Calculations on Ca2Al6O11 [P42/mnm, #136] with r2SCAN yield a mass density of 3.92 g/cm3, a signed distance to the hull of all other phases (positive above) of 27 meV atom⁻¹ and a cohesive energy E_c of 6.29 eV atom⁻¹.
Calculations on BaSr3HfTiO8 [Amm2] with r2SCAN yield a mass density of 6.06 g/cm3, a signed distance to the hull of all other phases (positive above) of 35 meV atom⁻¹ and a cohesive energy E_c of 6.31 eV atom⁻¹.
Calculations on Ag22Cu8TiTa8MoTe40 [P-4] with r2SCAN yield a mass density of 6.37 g/cm3, a signed distance to the hull of all other phases (positive above) of 5 meV atom⁻¹ and a cohesive energy E_c of 3.52 eV atom⁻¹.
With r2SCAN+rVV10, we obtain for Tm4Y3P3S6 [P31m, #157] a mass density of 5.38 g/cm3 and a signed distance to the hull of all other phases (positive above) of 31 meV atom⁻¹.
Calculations on Cu3ZnScTe4 [P-43m, #215] with r2SCAN+rVV10 yield a mass density of 5.96 g/cm3, a signed distance to the hull of all other phases (positive above) of 113 meV atom⁻¹ and a cohesive energy E_c of 3.56 eV atom⁻¹.
Calculations on AlTe2 [P-3m1, #164] with rev-vdW-DF2 yield a mass density of 5.50 g/cm3, a signed distance to the hull of all other phases (positive above) of 116 meV atom⁻¹ and a total DOS at the Fermi energy of 0.53 per eV per atom.
Calculations on Mg3Cu2 [P42/mnm, #136] with r2SCAN yield a mass density of 3.94 g/cm3, a signed distance to the hull of all other phases (positive above) of 19 meV atom⁻¹, a cohesive energy E_c of 2.67 eV atom⁻¹ and a total DOS at the Fermi energy of 0.26 per eV per atom.
With r2SCAN, we obtain for B20-type MnGe a mass density of 7.37 g/cm3, a signed distance to the hull of all other phases (positive above) of 88 meV atom⁻¹, a cohesive energy E_c of 3.62 eV atom⁻¹ and a total DOS at the Fermi energy of 0.42 per eV per atom.
With r2SCAN, we obtain for CuMn14Se14At [I-4] a mass density of 4.71 g/cm3 and a signed distance to the hull of all other phases (positive above) of 26 meV atom⁻¹.
Calculations on NH4SmI4 [P2/c, #13] with r2SCAN yield a mass density of 3.75 g/cm3 and a signed distance to the hull of all other phases (positive above) of 17 meV atom⁻¹.
With r2SCAN, we obtain for YbCo2Si2 [I4/mmm] a mass density of 8.08 g/cm3, a signed distance to the hull of all other phases (positive above) of -98 meV atom⁻¹, a cohesive energy E_c of 4.84 eV atom⁻¹ and a total DOS at the Fermi energy of 0.81 per eV per atom.
Calculations on InN [Pm-3n, #223] with r2SCAN+rVV10 yield a mass density of 5.64 g/cm3, a signed distance to the hull of all other phases (positive above) of 173 meV atom⁻¹ and a cohesive energy E_c of 3.70 eV atom⁻¹. As measured, InN (P63mc) has a cohesive energy of 3.86 eV per atom (heats of formation). As measured, InN (wurtzite, P63mc) has a density of 6.88 g/cm³ (300 K).
With r2SCAN, we obtain for Ba2Pt2Al [Immm, #71] a mass density of 8.59 g/cm3, a signed distance to the hull of all other phases (positive above) of 81 meV atom⁻¹, a cohesive energy E_c of 4.63 eV atom⁻¹ and a total DOS at the Fermi energy of 0.44 per eV per atom.
With r2SCAN+rVV10, we obtain for Zn3InAl5Se12 [C2, #5] a mass density of 4.55 g/cm3, a signed distance to the hull of all other phases (positive above) of 24 meV atom⁻¹ and a cohesive energy E_c of 3.71 eV atom⁻¹.
Calculations on Zn3Ge2Se4S3 [C2221, #20] with r2SCAN yield a mass density of 4.41 g/cm3, a signed distance to the hull of all other phases (positive above) of 45 meV atom⁻¹ and a cohesive energy E_c of 3.20 eV atom⁻¹.
With r2SCAN+rVV10, we obtain for ScZrGe2 [I41md, #109] a mass density of 6.23 g/cm3, a signed distance to the hull of all other phases (positive above) of 11 meV atom⁻¹, a cohesive energy E_c of 5.48 eV atom⁻¹ and a total DOS at the Fermi energy of 0.36 per eV per atom.
With r2SCAN, we obtain for HgSn6As2 [Fd-3m, #227] a mass density of 5.77 g/cm3, a signed distance to the hull of all other phases (positive above) of 62 meV atom⁻¹ and a cohesive energy E_c of 2.84 eV atom⁻¹.
Calculations on SrTiSiO5 [C2/c, #15] with r2SCAN yield a mass density of 4.15 g/cm3 and a cohesive energy E_c of 6.47 eV atom⁻¹.
With r2SCAN, we obtain for Sc6Ta3C8 [P-31m, #162] a mass density of 6.96 g/cm3, a signed distance to the hull of all other phases (positive above) of 22 meV atom⁻¹, a cohesive energy E_c of 7.14 eV atom⁻¹ and a total DOS at the Fermi energy of 0.18 per eV per atom.
With r2SCAN, we obtain for AlHfTa5O16 [P2, #3] a mass density of 8.59 g/cm3 and a cohesive energy E_c of 7.29 eV atom⁻¹.
Calculations on Zr6Sn3C4 [P63/mmc, #194] with r2SCAN yield a mass density of 7.10 g/cm3, a signed distance to the hull of all other phases (positive above) of 39 meV atom⁻¹, a cohesive energy E_c of 6.54 eV atom⁻¹ and a total DOS at the Fermi energy of 0.27 per eV per atom.
With r2SCAN+U, we obtain for Bi4FeGa3O12 [R3c, #161] a mass density of 8.76 g/cm3 and a signed distance to the hull of all other phases (positive above) of 44 meV atom⁻¹.
With r2SCAN, we obtain for Ca12Te4O25 [P1, #1] a mass density of 4.04 g/cm3, a signed distance to the hull of all other phases (positive above) of 31 meV atom⁻¹ and a cohesive energy E_c of 5.09 eV atom⁻¹.
With r2SCAN, we obtain for HfNb4Si2Sb [C2/m, #12] a mass density of 8.69 g/cm3, a signed distance to the hull of all other phases (positive above) of 57 meV atom⁻¹, a cohesive energy E_c of 6.11 eV atom⁻¹ and a total DOS at the Fermi energy of 0.55 per eV per atom.
Calculations on Ga26PbGeAs26 [R3m] with r2SCANh yield a mass density of 5.43 g/cm3 and a signed distance to the hull of all other phases (positive above) of 23 meV atom⁻¹.
Calculations on PaO(OH)3·2H2O [C2, #5] (NM calculation) with r2SCAN+rVV10 yield a mass density of 4.06 g/cm3 and a cohesive energy E_c of 4.55 eV atom⁻¹.
With r2SCAN, we obtain for Co9S4 [I4/m, #87] a mass density of 6.53 g/cm3, a signed distance to the hull of all other phases (positive above) of 161 meV atom⁻¹, a cohesive energy E_c of 4.33 eV atom⁻¹ and a total DOS at the Fermi energy of 0.52 per eV per atom.
Calculations on Ti5Ni16 [P-6m2, #187] (NM calculation) with r2SCAN yield a mass density of 8.13 g/cm3, a cohesive energy E_c of 5.07 eV atom⁻¹ and a total DOS at the Fermi energy of 0.53 per eV per atom.
Calculations on La5NSe4 [P-1] (no spin) with r2SCAN yield a mass density of 6.45 g/cm3, a cohesive energy E_c of 5.53 eV atom⁻¹ and a total DOS at the Fermi energy of 0.515 per eV per atom.
With PBEsol, we obtain for B2 TiRe a mass density of 13.26 g/cm3, a signed distance to the hull of all other phases (positive above) of 36 meV atom⁻¹ and a total DOS at the Fermi energy of 0.67 per eV per atom.
With r2SCAN, we obtain for CaSmHf3N5 [R3m, #160] a mass density of 10.22 g/cm3, a signed distance to the hull of all other phases (positive above) of 50 meV atom⁻¹ and a total DOS at the Fermi energy of 0.22 per eV per atom.
Calculations on MoGeSi [Cmcm, #63] with r2SCAN yield a mass density of 7.67 g/cm3, a signed distance to the hull of all other phases (positive above) of 60 meV atom⁻¹, a cohesive energy E_c of 4.97 eV atom⁻¹ and a total DOS at the Fermi energy of 0.07 per eV per atom.